Crystal	Symmetry	Case	experimental value	Method	Remark	Result
CsRbSCl6	P4/nmm	-	-	PET-MAD-S 1.6 (machine-learned potential)	-	cell volume per atom 28.8 Å3/atom
SbNbO4	P21/c	-	SbNbO4 (Pna21): band gap 3.12 eV (powder)	TPSS	-	computed bandgap energy 2.10 eV
Ni3Cu3Sn2	Amm2	biaxial ε∥ = +1.5%, (001) plane	-	optB88-vdW	-	near-Fermi-level density of states (DOS, window half-width ≈ 0.2 eV) 0.522 states/eV per atom
In2GaAlAs4	R3m	-	-	GFN1-xTB (tight binding)	-	cell volume per atom 24.6 Å3/atom
AlCu	R-3m	-	-	r2SCAN	doubtful: it includes the strain energy of another functional's geometry	ΔE relative to P-1 114.7 meV/atom
PtNi2	I4/mmm	-	-	PBE	-	net magnetic moment μ 0.54 μB/atom
ordered W0.75Mo0.25B2	P3m1	-	-	r2SCAN	-	near-Fermi-level density of states (DOS, window half-width ≈ 0.4 eV) 0.264 states/eV per atom
MnPtS2	C2/m	-	-	PBE	-	max. atomic spin moment ms 4.157 μ_B